Computed values

According to r²SCAN+rVV10, Ba2OSe in Pmn2_1, No. 31 has an elastic constant C44 of 16.0 GPa, an elastic constant C55 of 14.5 GPa and an elastic constant C66 of 21.5 GPa. According to DFT (r2SCAN), Cu3Mn in Pmmn, No. 59 has an elastic constant C11 of 264 GPa, an elastic constant C12 of 76.9 GPa, an elastic constant C13 of 80.1 GPa, an elastic constant C22 of 233 GPa, an elastic constant C23 of 108 GPa and an elastic constant C33 of 219 GPa.